First-principles data

The etch step *ReBr2 + *Br → ReBr3(g) (the Re is an adatom, and takes Br from the terrace) on (0001) surface of rhenium carrying 3.8 Br per nm² on the terrace (1.05 nm² cell) was studied in rev-vdW-DF2//r²SCAN+rVV10 (remark: not checked against measurements; other bonds change too; the open-shell product is less sure), where its overall barrier (largest rise from any state to a later one, desorption included) equals 6.54 eV.
The etch step (*Si)GeH3 + H(g) → *Si• + GeH4(g) (H• breaking the last Ge-Si back bond, from the Ge side) on (111)-oriented silicon in which every top surface atom carries one H atom (1.15 nm² cell) was studied in rev-vdW-DF2//r²SCAN+rVV10 (remark: r2SCAN+rVV10 missed its lab check on barriers; no saddle was found; semilocal DFT tends to lower or remove radicals' barriers), where its overall barrier (largest rise from any state to a later one, desorption included) equals 0.21 eV.
Within rev-vdW-DF2//r²SCAN+rVV10, the reaction P(SiH3)3(g) + Cl* → P(SiH3)2* + SiH3Cl(g) (exchange with a surface group; the two bonds swap partners) at a surface Ge atom next to Si on Si(001)-(2×1):Cl (2.36 nm² cell) (remark: not checked against measurements; includes a rearrangement after desorption) is found to have an overall barrier (largest rise from any state to a later one, desorption included) of 0.93 eV.
inward diffusion of H at the Cu(100) surface (1.7 H atoms/nm², from its most stable site on the surface to that up to 2.15 Å deep) was studied in BEEF-vdW on rescaled rev-vdW-DF2 geometries, where its overall barrier (without zero-point energy) equals 0.93 eV.